DFT results

* amorphous phase of In-Ga-Zn-O with 2:2:1 cation stoichiometry, O atom (bonded to 2 Ga and 1 Zn; 2.89 Å from the defect) at interstitial H (charge -1; as a hydroxyl; nearest metals Ga at 2.3 Å, In at 2.7 Å, Ga at 2.9 Å, In at 2.9 Å and Ga at 2.9 Å): r2SCAN (remark: such values missed their lab check; a learned potential made the glass; metals trap two of the electrons, and in HSE06 such forms are almost never as stable as charge +1) ¹⁷O quadrupolar coupling constant C_Q 5.90 MHz, η (EFG) 0.35
* amorphous SiO2 of ordinary density, built by bond switching, one NH3 molecule, at one cell's lowest site, centred 2.11 Å from the nearest atom of the undisturbed glass, closest contact N to Si 1.90 Å, at rest: r2SCAN+rVV10 (remark: the glass is a bond-switching model) 7th highest harmonic frequency from the guest-only partial Hessian 880 cm-1, 8th highest harmonic frequency from the guest-only partial Hessian 780 cm-1, 9th highest harmonic frequency from the guest-only partial Hessian 480 cm-1, 10th highest harmonic frequency from the guest-only partial Hessian 350 cm-1, 11th highest harmonic frequency from the guest-only partial Hessian 250 cm-1
* wurtzite AlN alloyed with In and Y at 8.33% and 8.33% of the cation sites, respectively, stress-free, one quasi-random Al40In4Y4N48 cell: r2SCAN+rVV10 cell volume normalised by the number of cation sites 22.53 Å^3, lattice constant ratio (c/a) 1.592, mean dimensionless internal parameter, u 0.3834
* gas-phase ion-pair formation e⁻ + MoO2EtCl → MoO2Cl⁻ + C2H5⁺ + e⁻: PBE0-D3(BJ)//ωB97X-D3(BJ) (remark: not checked against measurements; a ground state's spin is unsure) thermodynamic threshold energy at 0 K 8.50 eV
* intermediate in the aqueous cleavage of the Si-C bond of Si(CH2SiH3)(OH)2-CH2SiH3 (a cluster model of SiC or SiCO) by HF2⁻, 3 further explicit waters, etchant at 1 mol/L, associative path; at this point: adduct: B3LYP-D4/C-PCM Si-C bond distance (bond to the leaving group) 1.888 Å, length of the new Si-F bond 1.778 Å, angle between the newly formed bond and the leaving-group bond 91 deg
* bare (100) face of TiN, Hf atom (bonded to 4 O, and to N of the surface) of intact adsorbed Hf(OMe)4, coverage 0.86 per nm²: r2SCAN+rVV10 d_Hf-O 2.06 Å, Hf–N bond length to the surface 1.98 Å, z − z(top heavy atom of the adsorbate-free surface) 2.0 Å
* single N-for-O substitution in an amorphous oxide with cation composition In:Ga:Zn = 3:1:2, at an O site originally bonded to Ga at 1.88 Å, Zn at 2.01 Å, In at 2.10 Å, In at 2.16 Å: r2SCAN (remark: a learned potential made the glass; not checked against measurements, and a related check on crystals missed; one site in one model; may include the glass's own relaxation) (1+/1-) transition level above the valence band 0.69 eV
* gaseous Hf(NMe2)2(OMe)⁺, cation of: bis(dimethylamido)(methoxo)hafnium: ωB97M-V//ωB97X-D3(BJ) spin multiplicity of the ground state 1
* α-AlF3(01-12) carrying one AlF3 adspecies, ligand transfer F* + SiCl3(CH3) → Cl* + SiFCl2(CH3), which hands Cl to the added Al atom (originally bonded to 5 F), 1.92 nm² cell: rev-vdW-DF2//r2SCAN+rVV10 (remark: not checked against measurements) reactant adsorption energy before reaction (negative means binding) -0.64 eV, energy of the separated products relative to the separated reactants -0.15 eV, reaction energy from the separated reactants to the adsorbed products, before desorption -1.08 eV, E_des(product) 0.93 eV
* SnO2 (P42/mnm) doped on the O site at an atomic ratio Cl/(Cl + O) = 1.56% (8.6×10²⁰ cm⁻³), periodic array of neutral dopants, at the undoped r2SCAN lattice, site symmetry mm2, no spin-orbit coupling: LAK on r2SCAN geometries (remark: not checked against measurements; another form is close in energy, and other methods may prefer it) root-mean-square matrix element for electron scattering by dopants, multiplied by the cell volume, at wavevector transfer 0.66 Å⁻¹ and 1.28 eV from the band edge 45 eV Å³
* HI adsorbed on Ir(111)-(2×2)-O with 0.25 ML O in fcc hollows, coverage 0.98 per nm², intact: vdW-DF2 (remark: not checked against measurements; at best metastable, as a reacted form is lower in r2SCAN+rVV10) energy of adsorption, negative when adsorption is favorable -0.50 eV
* 1L-MoS2 after adsorption of 5.7 F/nm², removal of one surface atom as S2F(g), 1.40 nm² cell: RPBE//r2SCAN+rVV10 (remark: not checked against measurements; a rebuilt layer, which a real surface needn't reach; an upper bound; its electronic state is in doubt) ΔE_removal at the most favorable site found, with any ligands drawn from the surface -0.50 eV
* zinc blende AsGa (No. 216), diffusion of the Si_Ga-V_Ga complex, path: the lowest for long-range travel, charge -2: HSE06 (remark: the same calculation in r2SCAN missed its lab check) minimum eigenvalue of ΔPij = Pij(saddle) − ⟨Pij(ground state)⟩, averaged over orientations, P being the elastic dipole tensor (positive for expansion) -4.1 eV, second-largest eigenvalue of the migration dipole tensor P_sad − ⟨Pgs⟩, ground state averaged over its orientations, positive sign for dilation -3.1 eV, largest principal value of the saddle-point elastic dipole tensor relative to the orientationally averaged ground-state dipole tensor (positive for lattice expansion) 5.0 eV
* amorphous InGaZnO4, O atom (neighbours Ga at 1.82 Å (which has 5 O), Zn at 1.94 Å (4 O), In at 2.09 Å (5 O); 2.69 Å from the defect) at an O vacancy holding one H (charge -1; as H on metal; the missing O was bonded to 2 In and 2 Zn; nearest metals Zn at 1.6 Å, Zn at 2.2 Å, In at 2.3 Å, In at 2.6 Å and Zn at 3.1 Å): LAK on r2SCAN geometries (remark: such values missed their lab check; a learned potential made the glass; it may ionize in a larger cell; metals trap two of the electrons, and in HSE06 such forms are almost never as stable as charge +1; includes a lasting rearrangement of the glass) ¹⁷O quadrupolar coupling constant C_Q 5.15 MHz, η (EFG) 0.40
* Sn_Ir in IrAl(110) (Al/Ir-terminated, site depth 4.4 Å): rev-vdW-DF2 height of Sn relative to the top atomic plane of the clean surface -4.27 Å, off-site relaxation distance of tin 0.16 Å, d_min(Sn–Al) 2.76 Å, d_min(Sn–Ir) 2.88 Å, net charge on tin (Bader partitioning) -0.03 e, maximum host-atom displacement Δr_max 0.26 Å
* Co_5 cluster on 1L-WS2, unreacted with the surface: rev-vdW-DF2 (remark: the same calculation in r2SCAN+rVV10 missed its lab check; the flat form isn't level) energy of the heaped or upright form less the flat-lying form -1.11 eV
* gaseous SnH2(OH2): PBE0-D3(BJ) dipole moment μ 2.52 D, highest occupied molecular orbital (HOMO) energy -6.05 eV, calculated HOMO/LUMO gap, ΔEH-L 4.35 eV, zero-point energy (ZPE) 93.7 kJ/mol, standard molar entropy at 298 K 304 J/(mol K), strongest infrared absorption peak, harmonic wavenumber 1662 cm-1
* silicon nitride Si-N scission by OH⁻ with N(CH3)4⁺ (aqueous, cluster model SiF3-NHSiH3), 3 further explicit waters, etchant at 1 mol/L, its parts already together, associative path: PBE0-D3(BJ)/SMD//B3LYP-D4 (remark: this method missed its lab check; ωB97M-V's Si-N barriers are far below those from measured etch rates) ΔG‡ at 25 °C (maximum rise in G from the reactants or any prior minimum) 54.3 kJ/mol, log10 of the reaction rate per bond in 1/s from the Eyring equation at 25 °C with the preassociated etchant complex at 1 M 3.3
* H-covered GaN(0001) with a 2×2 N-adatom reconstruction, reaction In(CH3)3(g) + H* → In(CH3)2* + CH4(g) (exchange with a surface group; the molecule's C atom bonds to the surface group's H atom, and the rest of the molecule stays on the surface) at a surface N adatom, 1.05 nm² cell: transition-state theory on RPBE//r2SCAN+rVV10 (remark: not checked against measurements) base-10 logarithm of the per-site rate (s⁻¹, per free site) of barrier crossing from the gas at 1 Torr and 700 °C -6.6, base-10 logarithm of the per-site rate (s⁻¹, per free site) of barrier crossing from the gas at 1 Torr and 900 °C -5.2, base-10 logarithm of the per-site rate (s⁻¹, per free site) of barrier crossing from the gas at 1 Torr and 1100 °C -4.2
* the gas-phase ion-pair formation e⁻ + SiCl3(NHMe) → SiCl3⁻ + NHMe⁺ (rearranged) + e⁻: r2SCAN-D4//ωB97X-D3(BJ) (remark: not checked against measurements) thermodynamic threshold energy at 0 K 7.58 eV
* gas-phase dissociative ionization e⁻ + SnCl(NMe2)2 → SnCl(NMe2) + NMe2⁺ + 2 e⁻: B2GP-PLYP-D3(BJ)//ωB97X-D3(BJ) (remark: not checked against measurements; a ground state's spin is unsure; the ion is taken intact, though it has a lower isomer) thermodynamic threshold energy at 0 K 9.47 eV
* HfF4(100) with one added HfF4 unit, reaction HfCl* + 3 F* → HfF3Cl(g) at the added Hf atom (originally bonded to 6 F), 1.52 nm² cell: rev-vdW-DF2//r2SCAN+rVV10 (remark: not checked against measurements) etch product desorption energy 1.32 eV
* pair of neutral Sn and Re atoms in vacuum, lowest electronic state found, classical scattering by the repulsive part of the potential, by centre-of-mass energy: scalar-relativistic LDA (remark: not checked against measurements) transport cross section at 100 eV 5.51 Å², transport cross section at 300 eV 3.59 Å², transport cross section at 1000 eV 2.08 Å², transport cross section at 3000 eV 1.18 Å²
* bare Cu(111), reaction [C4H9S]* + HfCpCl3 → Cl* + [C4H9S]Hf(C5H5)Cl2 (HfCpCl3 = trichloro(cyclopentadienyl)hafnium) at a full inhibitor layer of butanethiol (bound by BuSH → C4H9S* + ½ H2; 6.1 per nm²), 1.48 nm² cell, gas at 10 Pa: transition-state theory on rev-vdW-DF2//r2SCAN+rVV10 (remark: not checked against measurements; a surface atom is drawn up, over an unknown barrier; an inhibitor lifts off the surface, over an unknown barrier; from a constrained structure, not a true saddle; with estimated vibrations) activation energy for reaction out of the adsorbed state from the Arrhenius equation at 250 °C 3.07 eV, common logarithm of the forward reaction rate coefficient (per second, from the adsorbed state) at 250 °C -16.9, log10 of the probability of reaction per gas-surface collision at 250 °C -32.4
* SiH3SiH on Si-terminated hexagonal MoSi2(10-11): RPBE//rev-vdW-DF2 (remark: the same calculation in rev-vdW-DF2 missed its lab check; the surface itself rearranges; some starts fell apart, so it may be short-lived) E_f (vs. SiH4(g), H2(g)) -0.31 eV
* gas-phase reaction cyclo[C(CH3)(SiH3)CHCHCHCH] → cyclo[C(SiH3)CHCHCHCH] + CH3: r2SCAN+rVV10//PBE0-D3(BJ) (remark: not checked against measurements) ΔrH(298 K) 272.3 kJ/mol
* amorphous phase of In-Ga-Zn-O with 2:1:1 cation stoichiometry, O atom (bonded to 2 In and 2 Zn at 1.96 to 2.18 Å), defect-free, quenched sample 4: HSE06 on r2SCAN geometries (remark: such values missed their lab check; a learned potential made the glass) ¹⁷O quadrupolar coupling constant C_Q 1.82 MHz
* bixbyite In2O3 (No. 206), F in an interstitial position adjacent to a Ge-on-In substitution, charge +1, spin 1/2, on the In site with 6 O at a mean 2.18 Å, about C1 symmetry, nucleus: O with 1 Ge at 2.00 Å and 3 In at 2.21 to 2.28 Å, 2.38 Å from the atom with the most spin: HSE06 (remark: a lower, rearranged state exists) atomic p spin population ρp (PAW sphere) 0.119 electrons
* dimerized Si(100)-(2×1) with one NH2 at the same end of every dimer in the row and one H at the opposite end, etch step (*Si)2(*SiH)Si(NH2) + HF(g) → (*Si)(*SiH)SiF(NH2) + *SiH (HF breaking the Si-Si back bond), 1.18 nm² cell: r2SCAN+rVV10 (remark: its k-points omit Γ, so the gap may be too wide) highest occupied orbital energy of the initial slab on the absolute vacuum scale -4.53 eV, vacuum-aligned LUMO level of the starting slab -3.02 eV
* 1,3-cyclohexadiene adsorbed on Ru(10-11), 0.93 nm² cell, chd: 1,3-cyclohexadiene: rev-vdW-DF2 (remark: not checked against measurements) coverage-averaged adsorption energy at 2.2/nm², per adsorbate, negative when stable -2.46 eV, coverage-averaged adsorption energy at 3.2/nm², per adsorbate, negative when stable -2.18 eV
* aqueous [In(C2H3O3)(H2O)4]²⁺, octahedral, singlet, ligand bound by 1 alcohol OH and 1 carboxyl O, protonated at coordinated alcohol O; ligand, in any protonation state: glycolate: B3LYP-D4/C-PCM with 12 explicit outer waters In–O(ligand carboxyl) bond distance (mean) 2.153 Å, mean bond length from In to the ligand's alcohol OH 2.196 Å, mean bond length ⟨In–Ow⟩ 2.204 Å, count of donated hydrogen bonds to outer-sphere water 9, number of hydrogen bonds accepted from outer-sphere water molecules 3
* RuCp2 adsorbed on β-Si3N4(0001) with 6.0 NH2 and 6.0 NH per nm², coverage 0.67 per nm², intact: RPBE-D3//r2SCAN+rVV10 (remark: not checked against measurements) energy of adsorption, negative when adsorption is favorable -0.57 eV